First-principles data

| Compound | System | Functional | Remark | Result |
|---|---|---|---|---|
| Ti-substituted InGaZnO4 (R3m, 25% of the Zn sublattice, 3.1×10²¹ cm⁻³) | crystal with Ga and Zn in separate layers, periodic array of neutral dopants, at the undoped r2SCAN lattice, no spin-orbit coupling | HSE06 on r2SCAN geometries | not checked against measurements; dopant states pin the Fermi level, so the carrier count is an estimate | penetration of the Fermi level into the rigid conduction band of the undoped host filled with as many electrons 1.876 eV; rigid-band density of states at the Fermi level of the undoped host at the same electron concentration 2.9e+21 per eV per cm³ |
| amorphous Ga-Zn-O with Ga:Zn = 1:1 | O atom (of a hydroxyl; neighbours Ga at 1.83 Å (which has 4 O), Zn at 2.03 Å (4 O); H at 0.997 Å; 1.0 Å from the defect) at interstitial H (charge -1; as a hydroxyl; nearest metals Zn at 2.3 Å, Ga at 2.3 Å, Ga at 2.5 Å, Ga at 3.2 Å and Zn at 3.3 Å) | LAK ΔSCF on r2SCAN geometries | a learned potential made the glass; it may ionize in a larger cell; metals trap two of the electrons, and in HSE06 such forms are almost never as stable as charge +1; includes a lasting rearrangement of the glass; without the cell's charged background, about 0.2 eV higher per unit of positive charge | O 1s core-level binding energy shift relative to the O average in the defect-free film 0.74 eV |
| amorphous In-Ga-Zn-O (In:Ga:Zn = 2:3:1) | Ga atom (bonded to 4 O; 2.08 Å from the defect) at an O vacancy holding one H (charge -1; as H on metal; the missing O was bonded to 1 In, 2 Ga and 1 Zn; nearest metals Zn at 1.5 Å, Ga at 1.8 Å, Ga at 2.1 Å, Zn at 2.6 Å and In at 3.6 Å) | LAK on r2SCAN geometries | such values missed their lab check; a learned potential made the glass; metals trap two of the electrons, and in HSE06 such forms are almost never as stable as charge +1; the sign means little, as η is near 1 | nuclear quadrupole coupling constant C_Q of ⁷¹Ga -25.4 MHz |
| Co/Si-terminated CoSi(100) with adsorbed SiCl3I | - | rev-vdW-DF2 | - | shortest Cl–Co bond length between adsorbate and surface 2.52 Å; shortest I–Co bond length between adsorbate and surface 2.58 Å; longest chlorine-silicon bond length in the adsorbate 2.09 Å; Si–I bond distance in the adsorbate 2.50 Å |
| Cu vacancy on Al/Cu-terminated D513 Cu2Al3(10-10) | ideal cut, lowest-energy termination | r2SCAN + transition-state theory with r2SCAN vibrations | this method missed its lab check on pure metals' adatoms; its lowest form is Cu vacancy plus Al on Cu's site plus Cu on Al's site; this ideal face wouldn't be stable in equilibrium | log10 of the surface-defect hopping diffusivity in cm²/s at 300 °C, parallel to [010] -15.6 |
| SiBr2Cl* → SiBrCl* + Br* on the Si-terminated (10-11) surface of hexagonal MoSi2 | - | harmonic transition-state theory on rev-vdW-DF2 | this method missed its lab check on barriers; the surface itself rearranges | log10(kf/s⁻¹) at 200 °C 11.5; log10(kf/s⁻¹) at 300 °C 11.7; log10(kf/s⁻¹) at 400 °C 11.9; log10 of the backward rate constant in site⁻¹ s⁻¹ at 300 °C and unit coverages 3.6 |
| gaseous TiF(OH)2⁻ | singlet, anion of: fluorodihydroxotitanium | ωB97X-D3(BJ) | - | q_Hirshfeld(Ti) 0.06 e; q_Hirshfeld(F) -0.36 e; charge on each hydroxyl ligand (Hirshfeld) -0.35 e |
| Ga2O3 (amorphous) | O atom (neighbours Ga at 1.83 Å (which has 4 O), Ga at 1.91 Å (5 O), Ga at 1.93 Å (6 O)), defect-free, quenched sample 2, 1 eV broadening, energy scale calibrated to ZnO's measured peak | LAK with a full core hole on r2SCAN geometries | not checked against measurements; a learned potential made the glass | absolute height of the 1st of 2 peaks in the oxygen K-edge absorption spectrum 1.31 Mb; cross section at the 2nd of 2 maxima in the O K-edge NEXAFS 0.60 Mb |